With r²SCAN, we obtain for orthorhombic barium metaplumbate (-0.5% uniaxial deformation along [100]) a lowest optical-branch frequency at the BZ center (negative for an imaginary mode) of 62.09 cm^-1. Calculations on PtCrTi₂ [Fm3̄m] with GGA-PBEsol yield a lowest optical-branch frequency at the BZ center (negative for an imaginary mode) of 207.2 cm^-1. With r²SCAN, we obtain for ordered Ga₀.₅Al₀.₅Bi [P4̄m2] (+2% uniaxial deformation along [001]) a lowest optical-branch frequency at the BZ center (negative for an imaginary mode) of 41.19 cm^-1. With GGA-PBE, we obtain for KNbH3 [Pm-3m] a lowest optical-branch frequency at the BZ center (negative for an imaginary mode) of 176.3 cm^-1. Calculations on wurtzite gallium nitride with GGA-PBEsol yield a lowest optical-branch frequency at the BZ center (negative for an imaginary mode) of 137.9 cm^-1, a mean clamped-ion dielectric constant of 5.846 and a long-wavelength refractive index n_∞ averaged over polarisation directions of 2.418. When it is measured, the electronic permittivity is 5.3 and the refractive index is 2.35 (wurtzite, at 1000 nm). Calculations on trigonal selenium [P3₂21] with GGA-PBEsol (remark: doubtful: it relaxed to a cell whose proportions differ from the given one's by over 8%) yield a lowest optical-branch frequency at the BZ center (negative for an imaginary mode) of 126.6 cm^-1. Calculations on cubic perovskite silver niobate with revPBE yield a lowest optical-branch frequency at the BZ center (negative for an imaginary mode) of -233.4 cm^-1. Calculations on PbSrH₄ [P4/nmm] with PET-MAD-S 1.6+D3(BJ) (machine-learned potential) yield a lowest optical-branch frequency at the BZ center (negative for an imaginary mode) of -282.5 cm^-1. With r²SCAN, we obtain for Ga₃PSb₂ [I4̄m2] a lowest optical-branch frequency at the BZ center (negative for an imaginary mode) of 54.54 cm^-1. With GFN1-xTB (tight binding), we obtain for GeSi₅ [I4̄m2] (at p = 2 GPa) a lowest optical-branch frequency at the BZ center (negative for an imaginary mode) of 92.03 cm^-1. Calculations on ordered W₀.₇₅Mo₀.₂₅O₃ [P4] (under biaxial strain of -3% in the (100) plane) with GGA-PBEsol yield a lowest optical-branch frequency at the BZ center (negative for an imaginary mode) of -213.4 cm^-1. Calculations on NbHf₂Sc [Pmm2] with GGA-PBE yield a lowest optical-branch frequency at the BZ center (negative for an imaginary mode) of 60.38 cm^-1. Calculations on SrGa2In2 [Imm2] with PET-MAD-S 1.6 (machine-learned potential) yield a lowest optical-branch frequency at the BZ center (negative for an imaginary mode) of 22.43 cm^-1. Calculations on InAl₅N₆ [P31m] with r²SCAN yield a lowest optical-branch frequency at the BZ center (negative for an imaginary mode) of 177.4 cm^-1, a mean clamped-ion dielectric constant of 4.616, a long-wavelength refractive index n_∞ averaged over polarisation directions of 2.148 and a signed birefringence (n_ε − n_ω) of 0.047. With MACE-MPA-0 (machine-learned potential), we obtain for GaPt₂Co₂Ge [P6̄m2] a lowest optical-branch frequency at the BZ center (negative for an imaginary mode) of 29.16 cm^-1. With PET-OMAD-S (machine-learned potential), we obtain for SnCd₃S₄ [Pm3̄m] a lowest optical-branch frequency at the BZ center (negative for an imaginary mode) of 52.11 cm^-1.